Computed values

The (100) face of tetragonal uranium oxyselenide (UOSe) (P4/nmm, #129) (slab thickness = 3.8 Å) was studied in PET-OMat-S (machine-learned potential), where its surface energy σ equals 0.40 J/m².
Within SevenNet-l3i5 (machine-learned potential), the (001) face of orthorhombic TiNiP (Pnma, #62) (slab thickness = 10.3 Å) is found to have a surface energy σ of 1.76 J/m².